* PdGeS₂Se (space group C2/m, monoclinic), +1.5% biaxial strain in the (010) plane: rev-vdW-DF2 computed minimum direct band gap 1.158 eV
* GeH₃BCl₅NSi (space group P2₁/m, monoclinic), at 2 GPa: PBEsol+D3 computed minimum direct band gap 4.915 eV